Within PBEsol, the band of the O-H stretch of weakly hydrogen-bonded OH bonded to Ga (one mode per cell) at the reacting site before the step O-H* + MoO2Cl2 → O-MoO2Cl* + HCl on a-InGaZnO4 terminated by OH at an areal density of 6.9 nm⁻² (in-plane cell area of 1.2 nm²) (remark: not checked against measurements; one small patch, and a learned potential made the glass) is found to have an IR intensity per cell with the field normal to the surface of 0.0 km/mol. Within harmonic transition-state theory on r2SCAN+rVV10//rev-vdW-DF2, the surface reaction CCHCHCHCHCC* → CHCHCHC* + CHCC* on θ-phase CuAl2(101) (Al/Cu termination) (remark: the same calculation in rev-vdW-DF2 missed its lab check on barriers; the surface itself rearranges; the barrier may be far too high, as the path may not begin at the reactant's lowest pose) is found to have a lg(k_fwd/s⁻¹) at 200 °C of 0.5, a lg(k_fwd/s⁻¹) at 300 °C of 2.6, a lg(k_fwd/s⁻¹) at 400 °C of 4.1 and a log10 of the backward rate constant in site⁻¹ s⁻¹ at 300 °C and unit coverages of 3.0. An O atom (bonded to 3 In and 1 Ga; 2.56 Å from the defect) at interstitial H (charge -1; as H on metal; nearest metals In at 1.8 Å, In at 1.9 Å, In at 2.9 Å, In at 3.2 Å and In at 3.3 Å) in a-InGaO (In:Ga = 3:1) was studied in r2SCAN (remark: such values missed their lab check; a learned potential made the glass; usually not the lowest form at this charge), where its oxygen-17 quadrupolar coupling C_Q equals 2.77 MHz and its asymmetry parameter η of the electric field gradient tensor equals 0.47. gas-phase abstraction from Nb(CH3)3Cl2 by CH3 to form Nb(CH3)3Cl and CH3Cl was studied in ωB97M-V//ωB97X-D3(BJ) (remark: this method missed its lab check on transition metals' reaction enthalpies), where its 298 K reaction enthalpy equals 9.4 kJ mol⁻¹, its Gibbs free energy change for the reaction at 100 °C and 1 bar equals -4.7 kJ mol⁻¹, its Gibbs free energy change for the reaction at 200 °C and 1 bar equals -8.7 kJ mol⁻¹, its Gibbs free energy change for the reaction at 300 °C and 1 bar equals -12.6 kJ mol⁻¹ and its Gibbs free energy change for the reaction at 400 °C and 1 bar equals -16.4 kJ mol⁻¹. An O atom (bonded to 3 In; 2.76 Å from the defect) at interstitial H (charge -1; as a hydroxyl; nearest metals Ga at 2.5 Å, In at 2.7 Å, In at 2.8 Å, In at 3.0 Å and In at 3.1 Å) in a-InGaO (In:Ga = 2:1) was studied in LAK on r2SCAN geometries (remark: such values missed their lab check; a learned potential made the glass; it may ionize in a larger cell; metals trap two of the electrons, and in HSE06 such forms are almost never as stable as charge +1; includes a lasting rearrangement of the glass), where its oxygen-17 quadrupolar coupling C_Q equals 6.17 MHz. Within BEEF-vdW on rev-vdW-DF2 geometries, an ordered monolayer of the thiol C6H5F9S (R-SH → RS* + ½ H2, R = 1H,1H,2H,2H-perfluorohexyl) on bare Al(111) substrate (coverage 3.63 molecules nm⁻², 1 per surface cell) (remark: this kind of calculation missed its lab check; such changes were mostly too negative; a thicker slab binds a little more weakly) is found to have a work function difference (coated minus uncoated) of 0.90 eV. An O atom (bonded to 3 In and 1 Ga; 3.02 Å from the defect) at an O vacancy holding one H (charge -1; as H on metal; the missing O was bonded to 1 In and 3 Ga; nearest metals In at 1.5 Å, Ga at 1.7 Å, Ga at 2.1 Å, Ga at 2.7 Å and Ga at 3.0 Å) in a-InGaO (In:Ga = 1:1) was studied in r2SCAN (remark: not checked against measurements; a learned potential made the glass; metals trap two of the electrons, and in HSE06 such forms are almost never as stable as charge +1; includes a lasting rearrangement of the glass; without the cell's charged background, about 0.2 eV higher per unit of positive charge; with the core hole its sign may differ), where its initial-state contribution to the O 1s binding energy shift from the average over O atoms in the defect-free film equals 0.48 eV and its change in the atom's initial-state O 1s binding energy on introducing the defect equals -0.27 eV. Interstitial Ag in Dy2O3 (space group Ia-3) (with the pure elements as reservoirs) was studied in HSE06 (remark: a lower state may be missing; the guest may have taken a host atom's site; the guest's 4f shell is frozen; not checked against measurements), where its formation energy E_f of the defect with charge -1 for a Fermi level at the top of the valence band equals 9.62 eV. The aluminum-vacancy pair (Al_{Y}–v_{O}) in C-type yttrium sesquioxide (charge +1, spin 1/2, on the Y site with 6 O at a mean 2.28 Å, about C1 symmetry, nucleus: O with 1 Al at 1.88 Å and 3 Y at 2.39 to 2.55 Å, 4.38 Å from the atom with the most spin) was studied in HSE06, where its ¹⁷O isotropic hyperfine coupling constant equals -12.4 MHz, its anisotropic part b of the ¹⁷O hyperfine interaction (A∥ = a_iso + 2b) equals -1.73 MHz, its oxygen-17 quadrupole coupling constant (QCC) equals -2.73 MHz, its ηQ equals 0.60, its spin density integrated over the atom's Voronoi cell equals 0.027 electrons and its s contribution to the site's PAW-sphere spin magnetisation equals 0.001 electrons. Within r2SCAN+rVV10, the band of the C-C stretch of CH3 bonded to C (mixed with the N-C stretch of CH2 bonded to C and N; the lower in wavenumber of 2 such; 2 modes per cell) at the reacting site after the step N-H* + Hf(NEtMe)4 → N-Hf(NEtMe)3* + HNEtMe on 2×1-reconstructed (100) face of silicon with each row consisting of identically oriented NH2–Si–Si–H dimers (in-plane cell area of 1.2 nm²) (remark: the product may have lower forms) is found to have an average interatomic distance in the bonds that stretch of 1.529 Å, an interatomic force constant along the bond axis, from the Cartesian Hessian of 16.9 eV/Å² and an assigned motion's contribution to the vibrational band of 29 %. Within HSE06, the bismuth-carbon pair (Bi_{Ge}–C_{Ge}) in germanium (at the measured lattice, charge 0, C3v symmetry, local vibrational mode: the highest of 2, 2-fold degenerate) (remark: the cell may be too small) is found to have a harmonic vibrational frequency (64-site supercell, single k-point) of 550 cm^-1. Within optB88-vdW//rev-vdW-DF2, the reaction chd* → cyclo[CH2CHCHCHCHCH]* + H* on Rh(100) (chd: 1,3-cyclohexadiene) (remark: not checked against measurements) is found to have an energy of reaction with all species adsorbed separately of -0.59 eV. Gallium-site iridium (Ir_{Ga}) in beta-gallium sesquioxide (charge +2, spin 1, on the Ga site with 6 O at a mean 2.00 Å, about Cs symmetry, nucleus: Ga with 4 O at 1.82 to 1.90 Å, 3.41 Å from the atom with the most spin, mean of 2 alike) was studied in DD-PBE0 on HSE06 geometries (remark: the isotropic part lacks core polarization), where its isotropic hf interaction constant a of ⁶⁹Ga equals -7.67 MHz and its ⁶⁹Ga anisotropic hyperfine parameter b (A∥ = a + 2b) equals 0.84 MHz. Within r2SCAN, aluminum-site germanium (Ge_{Al}) in Al8SbAs7 (space group F-43m, #216) (ordered alloy, 16e Wyckoff site, mixed As3Sb1 coordination shell, average bond length 2.49 Å) (remark: this charge state isn't settled) is found to have a shortest Ge–As separation, defect charge 0 of 2.52 Å and a displacement of Ge from the lattice site in charge state 0 of 0.06 Å. the gas-phase dissociative electron attachment e⁻ + SiCl2(NEt2) → SiCl(NEt2)⁻ + Cl was studied in CCSD(T)//ωB97X-D3(BJ) (remark: not checked against measurements), where its 0 K thermochemical threshold energy equals 2.43 eV. The iron interstitial (Fe_{i}) in indium mononitride (orientation-averaged, defect charge +2, spin moment 4 μB, neglecting scattering by free electrons and holes) was studied in r2SCAN + T-matrix and Boltzmann transport (remark: this method missed its lab check on dopants that give free carriers; the defect's scattering is probably a little low; leaves out scattering by the defect's spin or reorientation), where its κ_lat(300 K) at a defect concentration of 1×10¹⁷ cm⁻³ equals 117 W/m·K, its κph (T = 300 K, n_def = 1 × 10¹⁸ cm⁻³) equals 115 W/m·K, its lattice thermal conductivity κl (300 K, 1e19 defects/cm³) equals 95.4 W/m·K, its κL at 300 K with 1 × 10²⁰ defects/cm³ equals 52.1 W/m·K and its lattice thermal conductivity at 300 K for a defect concentration of 1 × 10²¹ cm⁻³ equals 21.3 W/m·K.